Calculated properties

| Compound | System | Method | Remark | Formation energy with EF at the electrode Fermi level, relative to O2 molecules [eV] | O scavenging energy with the electrode interior taking up this site's O interstitially (negative = energy gain) [eV] | Energy to move O from this site to the nearer interface (negative if favorable) [eV] |
|---|---|---|---|---|---|---|
| O vacancy in an Mo(110)/amorphous Al2O3/Mo(110) stack with 6.2 more O per nm² | in the a-Al2O3 dielectric, 9.6 Å from the terminating plane of the electrode at interface 2, first shell of 3 Al, density per area 8.9×10¹³ cm⁻² | HSE06 | one site in one model; includes a wider rearrangement of the stack; not checked against measurements | 5.89 | 5.20 | 1.99 |